(110) tetragonal Fe5CoNi4 surface (P4/mmm), 7.0 Å thick film; PBEsol; workfunction 4.77 eV
Ta2Pt4Ni3, film, in (001) orientation,, roughly 8 angstroms thick, using the ordered phase's crystallographic axes, outermost nickel atoms replaced by copper; v2-sregTM; workfunction 4.97 eV
Cs2IBr3F2 (I4mm); LDA; E_f -1.71 eV per atom
Ca3Y3AgS8 (R-3m), neutral S vacancy (5-fold site), 30-atom cell, from the pure elements; LDA (remark: doubtful: it includes the strain energy of another functional's geometry); formation energy E_f 3.48 eV
In2Sn5 (Immm), (100) surface, 5.0 Å film; r²SCAN; workfunction 4.11 eV
tetragonal Ag5InSn2 (I4/mmm), silicon-on-indium substitution, 1/4 substitution; r²SCAN; density of electronic states g(E) within roughly 0.4 eV on either side of the Fermi level 0.301 states/eV per atom
rhombohedral KBiSSe (R3m); HSE06; calculated energy band gap 1.91 eV
rhombohedral MgTi2C (R3m); PET-OMAD-S (machine-learned potential); Hill-averaged shear modulus G_H 56.35 GPa; modulus of elasticity (Hill average) 139.8 GPa; second-order elastic constant C11 222.4 GPa; second-order elastic constant C12 61.63 GPa; second-order elastic constant C13 29.50 GPa; second-order elastic constant C33 146.6 GPa
hexagonal Ti2PtAl3 (P63/mmc), neutral aluminum-on-platinum antisite defect, cell size N_atoms = 36; PBEsol; density of electronic states g(E) within roughly 0.4 eV on either side of the Fermi level 0.881 states/eV per atom; spin polarization near the Fermi level -4.29 %; maximum site-projected spin moment 0.270 μ_B
rhombohedral SnGe (R-3m), aluminum-on-tin substitution (next to 4 Ge), 1/16 substitution; MS1 (remark: doubtful: it includes the strain energy of another functional's geometry); substitution energy -0.35 eV
hexagonal Hf2NbB6 (P6/mmm); PET-MAD-S 1.6 (machine-learned potential); V/N 9.7 Å3/atom
(11-20) rhombohedral V3AgS6 surface (R-3), 5.5 Å thick film; vdW-DF-cx; workfunction 5.38 eV
PbIn2O4 (Fd-3m); LDA (remark: doubtful: it includes the strain energy of another functional's geometry); E_f -1.68 eV per atom
Sc4Cu2ZnAl (R-3m), neutral Zn vacancy, 32-atom cell, from the pure elements; PET-MAD-S 1.6 (machine-learned potential); formation energy E_f 1.52 eV
Zr3Se4Te2, sulfur-on-tellurium substitution in a sheet, 16.7% S doping; HSE06; calculated widest band gap in the vicinity of the Fermi level 0.661 eV; calculated energy gap between occupied and unoccupied states 0.661 eV
Te2Se (P63mc), sheet, 4 layers; TASK (remark: doubtful); IP 5.83 eV
NpN (Fm-3m), neutral N vacancy, 32-atom cell, N-rich; PET-OMat-S (machine-learned potential); formation energy E_f 3.79 eV
Ti3Ir (Immm), (010) surface, 4.4 Å film; r²SCAN; surface energy σ 2.10 J/m2
(010) orthorhombic MgAuAg3 surface (Cmcm), 10.4 Å thick film; r²SCAN; calculated energy band gap 0.00 eV
(110) cubic TiNb surface (Pm-3m), 4.6 Å thick film; PBEsol; density of electronic states g(E) within roughly 0.2 eV on either side of the Fermi level 1.618 states/eV per atom
(100) orthorhombic Co2PtNi4 surface (Imm2), 5.1 Å thick film; BEEF-vdW; density of electronic states g(E) within roughly 0.2 eV on either side of the Fermi level 1.494 states/eV per atom; spin polarization near the Fermi level -76.61 %; maximum site-projected spin moment 1.993 μ_B
(11-20) rhombohedral InAl3PAs3 surface (R3m), 4.1 Å thick film; HISS; CBM depth below vacuum 3.47 eV
BaMnWO6 (P312), neutral Ba interstitial, 27-atom cell, from the pure elements; r²SCAN; formation energy E_f -2.03 eV
NbCuTe2 (P21/m), (001) surface, 13.8 Å film; HISS; workfunction 4.40 eV